Computed values

Q: What does r2SCAN meta-GGA give for Cd2TeO5 (space group C2/c)?
A: The formation energy is -1.25 eV/atom.

Task: estimate the r2SCAN+rVV10 result for Al4As2S3 (space group Pna21, no. 33).
Answer: formation energy -0.94 eV/atom